Simulation summary

defect chalcopyrite zinc thiogallate (I-4, no. 82)
functional: the study of doping limits (r2SCAN+rVV10, against HSE06's band edges)
n-type doping limit below the conduction band minimum: 0.82 eV
p-type doping limit relative to the valence band maximum: 1.11 eV